DFT results

## Zr2SnPbH6 [Amm2]
PBE results
remark: doubtful: the cell and its end members may not have kept one structure
energy of mixing from ZrSnH3 and ZrPbH3 in the Cmcm structure: 3.973 meV/atom